compound & space group & system & functional & result \\
\hline
Ti6MnIn2 & No. 189 & Zn_In defect, 1 in every 6 substituted & MACE-MPA-0 (machine-learned potential) & substitutional energy 0.15 eV \\
TiPt4Se8Te2 & No. 156 & Te_Pt[0] defect (site 3 of 4), 45-atom simulation cell & rVV10 & electron spin polarization in an energy window around E_F 7.26 %; total spin moment m_s of the cell 0.486 Bohr magnetons; maximum spin magnetic moment on a single atom 0.163 Bohr magnetons \\